DFT results

| formula | space group | case | method | remark | result |
|---|---|---|---|---|---|
| interstitial Rh in amorphous Ta<sub>2</sub>O<sub>5</sub> | - | Fermi level at mid-gap | DFT-r2SCAN | not checked against measurements; a learned potential made the glass | most stable charge state 2 e |
| substrate-free Hf<sub>0.5</sub>Zr<sub>0.5</sub>O<sub>2</sub> film 6 cation layers thick, cut parallel to the (101) plane of the tetragonal P42/nmc crystal | - | indexed on a 3.6 × 3.6 × 5.2 Å cell, Hf and Zr in alternate planes, with 2 H2O taken up on each face, doped with 1 Si for Hf per 45 Å² cell, dopants in the outermost cation layer at the face with the higher vacuum level before doping | r2SCAN+rVV10 | not checked against measurements | ΔE<sub>sol</sub> (reactant α-cristobalite, product m-HfO<sub>2</sub>) 0.321 eV per Si |
| the aqueous cleavage of the Si-Si bond of SiF2-Si on an edge of a ten-atom cage cut from silicon and capped with H, as on a (100) face (a cluster model of silicon) by acid hydrolysis with H3O⁺ | - | 3 further explicit waters, etchant at 1 mol/L, associative path | LC-ωPBE-D3(BJ)/SMD//B3LYP-D4 | this method missed its lab check; in ωB97M-V/SMD it lies below a neighboring minimum, so is no barrier from that side; probably too high, as the hydronium must stay beside the bond | free energy of the hydrogen-transfer transition state TS2 with respect to the isolated reactants at 25 °C 75.8 kJ/mol; free energy of the H-transfer transition state TS4 relative to the isolated reactants at 25 °C 131.3 kJ/mol |
| H interstitial at Si<sub>3</sub>N<sub>4</sub>/polar Al<sub>0.25</sub>Ga<sub>0.75</sub>N interfaces | - | 5.7 Å into the amorphous Si3N4 from interface 2, the N face, (000-1), of Al0.25Ga0.75N against Si3N4, bonded to 1 N at charge +1, bonded to 1 Si at charge -1, Fermi level at the VBM of Al0.25Ga0.75N, against H2 molecules | DFT-r2SCAN | one site in one model; its rebonding leaves an atom further out short of a bond; the H stays a proton, with its electrons on the stack's own atoms; not checked against measurements | E<sub>f</sub> (q = 0) 2.13 eV |
| O interstitial near the interface of SiO<sub>2</sub> and Si<sub>0.75</sub>Ge<sub>0.25</sub>(001) strained to Si | - | 1.8 Å into the Si0.75Ge0.25 from interface 1, bonded to 2 Si at charge 0, bonded to 2 Si at charge -2 | DFT-r2SCAN | one site in one model; one charge is only metastable; the defect moves or rebonds away from this site; its depth differs with its charge; the same calculation in HSE06 missed its lab check | 0/-2 trap level above the Si<sub>0.75</sub>Ge<sub>0.25</sub> valence band edge 2.09 eV |
| monoclinic ZrO2 | P21/c | Ba on Zr's site, net spin 1 μB at charge +1 and 0 μB at charge 0 | DD-r2SCAN | the same atoms are lower as another defect; such values missed their lab check | E<sub>em</sub> for electron capture at q = +1 (vertical, if radiative) 3.41 eV |
| wurtzite CdS (P6₃mc) containing 1.2×10²¹ cm⁻³ of Ga on the Cd site (6.25% substitution) | - | periodic array of neutral dopants, at the undoped r2SCAN+rVV10 lattice, no spin-orbit coupling | DFT-r2SCAN | the same calculation in HSE06 missed its lab check | m<sub>opt</sub>,∥c (undoped host, RBA, matched electron concentration) 0.487 m0; in-plane (⊥ c) electron optical mass for the rigid-band host at equal carrier concentration 0.519 m0 |
| gas-phase ligand exchange Ti(N(CH3)2)2Cl2 + AlCl3 → Ti(N(CH3)2)Cl3 + Al(N(CH3)2)Cl2 | - | - | r2SCAN-D4//ωB97X-D3(BJ) | not checked against measurements | ΔH of reaction at 298 K 1.1 kJ/mol |
| reaction of BBr<sub>2</sub>NH<sub>2</sub> with NH<sub>3</sub> to form BBr(NH<sub>2</sub>)<sub>2</sub> and HBr in the gas phase | - | - | transition-state theory with Eckart tunneling on r2SCAN-D4//ωB97X-D3(BJ) | the same calculation in ωB97M-V missed its lab check on rates | log10 of the bimolecular rate constant in cm³/(molecule·s) at 100 °C (high-pressure limit) -14.4; log10 of the bimolecular rate constant in cm³/(molecule·s) at 200 °C (high-pressure limit) -14.2; log10 of the bimolecular rate constant in cm³/(molecule·s) at 300 °C (high-pressure limit) -14.0; log10 of the bimolecular rate constant in cm³/(molecule·s) at 400 °C (high-pressure limit) -13.8 |
| an α-In2Se3-type monolayer of Al2S2Se (S-Al-Se-Al-S from the bottom) | - | relaxed from a polar start, fourfold metal below and sixfold above | HSE06 on r2SCAN+rVV10 geometries | not checked against measurements; another form is lower than the polar one | computed E<sub>g</sub> 2.19 eV |
| TaN | P-62m | Ge dissolved, rich limits set by the pure elements or spontaneous vacancies, ignoring other compounds | optB86b-vdW on r2SCAN geometries | not checked against measurements; may not be converged with the cell's size; this route is in doubt | equilibrium E<sub>a</sub> for interstitial diffusion from the ground-state site, Ta-rich 7.77 eV; equilibrium E<sub>a</sub> for interstitial diffusion from the ground-state site, N-rich 10.45 eV |
| VN | P-6m2 | interstitial F, under 1 bar each of HF and H2, if no compound forms | PBEsol on rescaled r2SCAN geometries | not checked against measurements | log10 of the fluorine solubility (atoms per host atom) at 100 °C -75.5; log10 of the fluorine solubility (atoms per host atom) at 400 °C -44.4; log10 of the fluorine solubility (atoms per host atom) at 800 °C -29.9 |
| vacant Si site near the interface between a SiO<sub>2</sub> overlayer and Si<sub>0.5</sub>Ge<sub>0.5</sub>(001) constrained to the in-plane lattice of Si | - | 2.2 Å into the Si0.5Ge0.5 from interface 1, at a site bonded to 2 Ge + 2 Si, Fermi level at the VBM of Si0.5Ge0.5, against Si | DFT-r2SCAN | one site in one model; not converged with the cell's size; not checked against measurements | E<sub>f</sub> (q = 0) 1.80 eV |
| first transition state in the aqueous cleavage of the Si-Si bond of SiHF2-SiH3 (a cluster model of silicon) by water (helped by H3PO4) | - | 3 further explicit waters, etchant at 1 mol/L, associative path; at this point: Si-O forms and H transfer | ωB97M-V/SMD//B3LYP-D4 | - | Wiberg bond index (WBI) for the Si-Si bond to the departing group 0.93; IAO net charge q(Si) of the central atom 1.30 e; leaving-silicon IAO charge 0.32 e; Wiberg index of the developing Si···O bond 0.38 |
| an extra P atom in amorphous Ru37Ta37N26 | - | relaxed from the largest voids, mean over sites | DFT-r2SCAN | this method missed its lab check; a learned potential made the glass; single hops understate the barrier to diffusion | min E<sub>m</sub> (single hop) 1.35 eV; solution energy at the easiest hop's saddle against bulk P 1.12 eV |
| low-cristobalite SiO<sub>2</sub> (101) facet carrying trimethylsilyloxy groups at 2.4/nm² and OH at 2.4/nm² | - | surface C atom (bonded to 4 H; 0.7 Å above the adsorbate-free surface's top heavy atom) beside reacted atomic H (turned into CH4 (with CH3 from the slab, with no bond to the surface)), coverage 0.61 per nm² | PBEsol ΔSCF on r2SCAN+rVV10 geometries | its lab check passed, but had no case like this; one of several forms of this termination; other products may be lower | C 1s core-level binding energy (CLBE, from the surface's pre-adsorption vacuum level, aligned to one measured peak) 289.68 eV |
| amorphous In-Ga-Zn-O (In:Ga:Zn = 1:4:1) | - | Ga atom (bonded to 4 O at 1.85 to 1.93 Å), defect-free, quenched sample 8 | LAK on r2SCAN geometries | such values missed their lab check; a learned potential made the glass | ⁷¹Ga NMR quadrupolar coupling parameter C_Q 14.0 MHz |
| MgZnSe<sub>2</sub> | P-4m2 | Br<sub>Se</sub> defect, an ordered alloy, with the pure elements as reservoirs | r2SCAN+rVV10 with HSE06 band edges | not checked against measurements | ΔH<sub>f</sub> (E<sub>F</sub> = E<sub>VBM</sub> + E<sub>g</sub>/2) 0.04 eV; energetically most favorable charge state, Fermi level halfway between VBM and CBM 1 e |
| wet-etch step in which aqueous NH<sub>2</sub>O⁻ breaks the Ge-Si bond of the SiGe cluster model Ge(OH)<sub>3</sub>-SiH<sub>3</sub> | - | 3 further explicit waters, etchant at 1 mol/L, associative path | PBE0-D3(BJ)/SMD//B3LYP-D4 | this method missed its lab check; B3LYP-D4 and ωB97M-V disagree, so the saddle may be misplaced; ωB97M-V's barriers for Ge and SiGe are far above those from measured etch rates | ΔG‡(25 °C, largest rise from reactants or any earlier minimum) 105.7 kJ/mol; decadic logarithm of the Eyring–Polanyi rate per bond in s⁻¹ at 25 °C with etchant at 1 mol dm⁻³ -5.7 |
| missing In atom near the interface of Al<sub>2</sub>O<sub>3</sub> on In<sub>0.5</sub>Ga<sub>0.5</sub>As(001) terminated by cations | - | 3.3 Å into the In0.5Ga0.5As from interface 2, the lower cation-terminated (001) face of In0.5Ga0.5As against Al2O3, at a site bonded to 4 As | TASK | one site in one model; a metastable level in HSE06; the defect moves or rebonds away from this site; includes a wider rearrangement of the stack; the same calculation in HSE06 missed its lab check | +1/0 trap level above the In<sub>0.5</sub>Ga<sub>0.5</sub>As valence band edge 0.15 eV |
| AlMe2(OiPr) adsorbed on Ge(100)-(2×1), with one OH and one H on each dimer, and every OH on the same side of the row | - | coverage 0.78 per nm², intact | r2SCAN+rVV10 | - | shortest Al-O bond length between adsorbate and surface 1.90 Å; smallest H-acceptor separation among surface-donated O-H···O hydrogen bonds 1.71 Å; largest Al-O bond length change upon adsorption 0.066 Å; largest Al-C bond length change upon adsorption 0.035 Å |
| amorphous Ga2O3 | - | Ga atom (bonded to 5 O; 1.62 Å from the defect) at an O vacancy (charge +2; the missing O was bonded to 3 Ga; nearest metals Ga at 1.6 Å, Ga at 2.1 Å, Ga at 2.2 Å, Ga at 3.1 Å and Ga at 3.3 Å) | HSE06 on r2SCAN geometries | such values missed their lab check; a learned potential made the glass; includes a lasting rearrangement of the glass | ⁷¹Ga NMR quadrupolar coupling parameter C_Q 20.7 MHz |
| B1-phase Zn<sub>0.67</sub>Mg<sub>0.33</sub>O with Ga occupying 8.33% of the cation sites and 4.17% of the cation sites vacant for charge compensation | - | stress-free, one quasi-random Zn26Mg16Ga4O48 cell | HSE06 on r2SCAN+rVV10 geometries | the same calculation in r2SCAN+rVV10 missed its lab check | ΔE vs. wurtzite (B4) 62.5 meV per formula unit |
| Ti | P63/mmc | free-standing 0.78 nm diameter [10-10] nanowire, 14 atoms per repeat, 300 K, current along the wire | PBEsol on rescaled r2SCAN geometries | not checked against measurements; partly reconstructed from the ideal cut; a lower magnetic state may have been missed; functionals differ widely on its moments | conductance in the ballistic limit 4.99 G₀; area-normalized ballistic conductance 0.830 ×10¹⁵ S/m²; ratio of ballistic conductance per cross-sectional area to that of the bulk 1.32; σ/σ<sub>bulk</sub> in the constant relaxation time approximation with τ = τ<sub>bulk</sub> 0.871; G↑/(G↑ + G↓) in the ballistic limit (↑ = majority spin) 47 % |